Computed values

| formula | method | nearest-neighbour distance to B at the saddle point for the most facile hop [Å] | vertical distance above the clean surface's outermost atom at the saddle of the minimum-barrier hop [Å] | q_Bader at the saddle point of the easiest hop [e] | abs(ms) of the adatom from Hirshfeld partitioning, saddle point of the lowest-barrier hop [μ_B] |
|---|---|---|---|---|---|
| a single Co adatom on monolayer h-BN | r²SCAN+rVV10 | 2.13 | 2.09 | 0.10 | 2.81 |